At the DD-PBE0 on HSE06 geometries level, an As atom occupying a N lattice site in α-GaN (charge +1, spin 1/2, about C1 symmetry, nucleus: Ga with 3 N at 1.91 to 1.93 Å and 1 As at 2.31 Å, 2.31 Å from the atom with the most spin) (remark: the isotropic part lacks core polarization) shows a ⁶⁹Ga isotropic hyperfine coupling of -60.4 MHz and a ⁶⁹Ga anisotropic hyperfine parameter b (A∥ = a + 2b) of 14.1 MHz.
At the r2SCAN on HSE06 geometries level, a Cu atom occupying a Ga lattice site in monoclinic Ga₂O₃ (charge -1, spin 1/2, on the Ga site with 6 O at a mean 2.00 Å, about C1 symmetry, nucleus: Ga with 4 O at 1.82 to 1.88 Å, 3.32 Å from the atom with the most spin, mean of 2 alike) (remark: the isotropic part lacks core polarization; in a test radical the isotropic part was over 25% off the all-electron value) shows a ⁶⁹Ga isotropic hyperfine coupling of 16.0 MHz and a ⁶⁹Ga anisotropic hyperfine parameter b (A∥ = a + 2b) of 1.98 MHz.
According to r2SCAN on HSE06 geometries, a gallium–oxygen divacancy (V_{Ga}–V_{O}) in GaInO₄Zn (P2/m) (Ga and Zn ordered in rows, charge 0, spin 1/2, on the O site with 2 Ga and 2 Zn at a mean 1.99 Å, about C1 symmetry, nucleus: Ga with 5 O at 1.88 to 2.12 Å, 3.86 Å from the atom with the most spin) (remark: the isotropic part lacks core polarization; in a test radical the isotropic part was over 25% off the all-electron value) has a ⁶⁹Ga isotropic hyperfine coupling of -14.8 MHz and a ⁶⁹Ga anisotropic hyperfine parameter b (A∥ = a + 2b) of 1.48 MHz.